Simulation summary

Crystal & Symmetry & System & Functional & Remark & Result \\
\hline
CoMo & R$\bar{3}$m, no. 166 & - & SCAN & not the ground state & density of states within about 0.2 eV of the Fermi level 0.762 states/eV per atom; mean Fermi velocity 5.329 10⁵ m/s; spin polarisation near the Fermi level 1.26 %; largest spin moment on one atom 1.605 μB \\
MnFe$_3$ & P4/mmm, no. 123 & - & PBE & - & density of states within about 0.2 eV of the Fermi level 0.895 states/eV per atom; mean Fermi velocity 2.717 10⁵ m/s; spin polarisation near the Fermi level 40.30 %; largest spin moment on one atom 2.389 μB \\
SnNiPF & P4/mmm, no. 123 & under 4 GPa pressure & PBEsol & - & density of states within about 0.2 eV of the Fermi level 0.986 states/eV per atom; mean Fermi velocity 2.436 10⁵ m/s; spin polarisation near the Fermi level -78.42 %; largest spin moment on one atom 0.657 μB \\
IrRhAl$_2$ & P4/mmm, no. 123 & (001) plane strained biaxially by +2%, remaining dimensions unchanged & PBEsol & - & density of states within about 0.2 eV of the Fermi level 0.301 states/eV per atom; mean Fermi velocity 4.264 10⁵ m/s; energy relative to the unstrained cell 16.16 meV/atom; mean in-plane stress, positive in tension 9.484 GPa \\
RuCo & R$\bar{3}$m, no. 166 & - & PBE & not the ground state & density of states within about 0.2 eV of the Fermi level 1.411 states/eV per atom; mean Fermi velocity 3.952 10⁵ m/s; spin polarisation near the Fermi level -19.77 %; largest spin moment on one atom 1.170 μB \\
ordered NiGe$_{0.5}$Si$_{0.5}$ & P2$_1$, no. 4 & - & PBEsol & - & density of states within about 0.2 eV of the Fermi level 0.366 states/eV per atom \\
Ag$_2$CuSn & Pmn2$_1$, no. 31 & biaxially strained by -1.2% in the (001) plane & PBE & - & density of states within about 0.2 eV of the Fermi level 0.269 states/eV per atom; energy relative to the unstrained cell 1.783 meV/atom; mean in-plane stress, positive in tension -1.147 GPa \\
Au$_3$CuIn$_4$ & P2/m, no. 10 & - & PBEsol & - & density of states within about 0.2 eV of the Fermi level 0.422 states/eV per atom \\
CuSiO$_3$ & Pmn2$_1$, no. 31 & under 2 GPa pressure & r2SCAN+D4 & - & density of states within about 0.2 eV of the Fermi level 0.294 states/eV per atom \\
In2Sb2AlP5 & Cm & on the lattice of In2Ga2AlP5 & PBEsol & - & density of states within about 0.2 eV of the Fermi level 0.412 states/eV per atom \\
WSiC$_2$ & P6$_3$mc, no. 186 & biaxially strained by -3% in the (11$\bar{2}$0) plane & PBEsol & - & density of states within about 0.2 eV of the Fermi level 0.445 states/eV per atom; energy relative to the unstrained cell 31.28 meV/atom; mean in-plane stress, positive in tension -14.38 GPa \\
WAl$_3$N$_4$ & P$\bar{6}$m2, no. 187 & in the unit cell of WMo$_3$N$_4$ & MS2 & - & density of states within about 0.2 eV of the Fermi level 0.404 states/eV per atom \\
CrNbS$_4$ & P$\bar{6}$m2, no. 187 & biaxially strained by +1% in the (0001) plane & rev-vdW-DF2 & doubtful & density of states within about 0.2 eV of the Fermi level 0.517 states/eV per atom; energy relative to the unstrained cell 2.701 meV/atom; mean in-plane stress, positive in tension 2.307 GPa \\
PdNi$_3$ & Cmmm, no. 65 & - & PBE & - & density of states within about 0.2 eV of the Fermi level 1.584 states/eV per atom; mean Fermi velocity 2.471 10⁵ m/s; spin polarisation near the Fermi level -78.55 %; largest spin moment on one atom 0.768 μB \\
CrFeHgZn & P4mm, no. 99 & - & MS2 & not the ground state & density of states within about 0.2 eV of the Fermi level 0.464 states/eV per atom; mean Fermi velocity 4.404 10⁵ m/s; spin polarisation near the Fermi level -24.72 %; largest spin moment on one atom 3.256 μB \\
LaMgGa & P$\bar{6}$m2, no. 187 & - & rSCAN & - & density of states within about 0.2 eV of the Fermi level 0.869 states/eV per atom; mean Fermi velocity 3.224 10⁵ m/s \\
TiAg & P4/nmm & on the lattice of TiCu & revPBE & - & density of states within about 0.2 eV of the Fermi level 0.507 states/eV per atom \\
cubic perovskite BaRuO3 & Pm-3m & at 4 GPa & r2SCAN & - & density of states within about 0.2 eV of the Fermi level 0.248 states/eV per atom; spin polarisation near the Fermi level -54.43 %; largest spin moment on one atom 1.258 μB \\
WZrRuN$_3$ & P$\bar{6}$, no. 174 & - & AM05 & - & density of states within about 0.2 eV of the Fermi level 0.700 states/eV per atom \\
VWSSe$_3$ & P3m1, no. 156 & biaxially strained by +2% in the (0001) plane & PBE+D3(BJ) & - & density of states within about 0.2 eV of the Fermi level 0.202 states/eV per atom; spin polarisation near the Fermi level -42.49 %; largest spin moment on one atom 0.856 μB; energy relative to the unstrained cell 9.630 meV/atom; mean in-plane stress, positive in tension 4.151 GPa \\
Ti$_2$CS$_2$ & I4/mmm, no. 139 & biaxially strained by -0.5% in the (001) plane & LDA (VWN) & doubtful & density of states within about 0.2 eV of the Fermi level 0.274 states/eV per atom \\
AuCo$_3$Sn$_4$ & C2/m, no. 12 & - & PBE & - & density of states within about 0.2 eV of the Fermi level 0.740 states/eV per atom \\
TiOHCl & Pmm2, no. 25 & biaxially strained by +1.6% in the (001) plane & PBEsol & - & density of states within about 0.2 eV of the Fermi level 0.407 states/eV per atom; mean Fermi velocity 2.270 10⁵ m/s; spin polarisation near the Fermi level -3.53 %; largest spin moment on one atom 0.944 μB; energy relative to the unstrained cell 2.584 meV/atom; mean in-plane stress, positive in tension 2.366 GPa \\
YAs & Fm$\bar{3}$m, no. 225 & in the unit cell of YSb & PBE & - & density of states within about 0.2 eV of the Fermi level 0.086 states/eV per atom \\
TaPtSe$_4$ & C2/m, no. 12 & under 1 GPa pressure & PBE+D3(BJ) & - & density of states within about 0.2 eV of the Fermi level 0.558 states/eV per atom \\
rutile VO2 & P42/mnm & -1.2% biaxial strain in the (001) plane & rev-vdW-DF2 & - & density of states within about 0.2 eV of the Fermi level 0.527 states/eV per atom; spin polarisation near the Fermi level 93.93 %; largest spin moment on one atom 1.027 μB \\
Ti2SiTe6 & C2/m & +2% biaxial strain in the (001) plane & rev-vdW-DF2 & - & density of states within about 0.2 eV of the Fermi level 0.428 states/eV per atom; mean in-plane stress, positive in tension 1.729 GPa \\
hexagonal close-packed Ru & - & under 2 GPa pressure & PBEsol+SOC & - & density of states within about 0.2 eV of the Fermi level 0.763 states/eV per atom; mean Fermi velocity 7.032 10⁵ m/s \\
RuNiCu3 & I4mm & -2.4% biaxial strain in the (110) plane & PBEsol & - & density of states within about 0.2 eV of the Fermi level 1.001 states/eV per atom; energy relative to the unstrained cell 10.44 meV/atom; mean in-plane stress, positive in tension -6.126 GPa \\
TaNb$_3$C$_2$N$_2$ & Pmm2, no. 25 & biaxially strained by -1.5% in the (100) plane & PBEsol & doubtful: the k-mesh, or the interpolation on it, may be too coarse & density of states within about 0.2 eV of the Fermi level 0.443 states/eV per atom \\
hcp Ag & P63/mmc & - & LDA & - & density of states within about 0.2 eV of the Fermi level 0.286 states/eV per atom; mean Fermi velocity 12.40 10⁵ m/s \\
Mn$_2$HgSi & Pmmm, no. 47 & in the unit cell of Mn$_2$HgGe & PBE & - & density of states within about 0.2 eV of the Fermi level 0.813 states/eV per atom; mean Fermi velocity 2.774 10⁵ m/s; spin polarisation near the Fermi level -19.69 %; largest spin moment on one atom 2.770 μB \\